Formula & Symmetry & System & Theory & Remark & Result \\
\hline
La2ScZn & P4mm, #99 & - & N12 & - & volume 27.5 Å3/atom \\
Sc2SeTe & P-6m2, #187 & under uniaxial strain of +4.5% in the [0001] direction & DFT (PBEsol) & - & phonon contribution to the basal-plane electrical resistivity at 300 K 50.15 μΩ cm; phonon-induced electrical resistivity in the c direction at 300 K 43.37 μΩ cm; λ 0.413; electronic mean free path at T = 300 K 3.847 nm \\
Al3Co & P63/mmc, #194 & - & DFT (PBEsol) & - & volume 13.8 Å3/atom \\
BaTlSe6I & P-6m2 & - & WC & doubtful & mean density of states in a window of roughly ±0.2 eV centred on EF 0.286 states/eV per atom \\
LaNiSc2 & P4mm, #99 & - & r²SCAN+rVV10 & - & ΔEf -0.09 eV per atom \\
Bi3Sc4Te & Cmmm, #65 & - & PET-MAD-S 1.6 (machine-learned potential) & - & bulk modulus B 59 GPa \\
AlMo2Ti3 & P4/mmm, #123 & - & DFT (r2SCAN) & - & length of lattice vector a 3.228 Å; c lattice constant 9.212 Å; volumetric mass density 6.271 g cm⁻³; mean nearest-neighbour distance 2.707 Å \\
NbTi2 & Cmcm, #63 & - & DFT (PBEsol) & - & lowest zone-centre optic mode frequency (negative when imaginary) -32.90 cm-1 \\
AlN4Sc2Y & P3m1, #156 & - & DFT (r2SCAN) & - & lowest zone-centre optic mode frequency (negative when imaginary) 130.0 cm-1 \\
Ag2AlBaMg & I-4m2, #119 & - & PET-MAD-S 1.6 (machine-learned potential) & without LO-TO splitting & top zone-centre optical mode 225 cm-1 \\
Ba2Se4Si & P21/m, #11 & - & AM05 & doubtful: it includes the strain energy of another functional's geometry & ΔEf -1.46 eV per atom \\
Rb2SbTe4Y & P2/m, #10 & cell parameters taken from K2YSbTe4 & GW (G0W0 from r²SCAN) & - & calculated min. direct gap 2.036 eV \\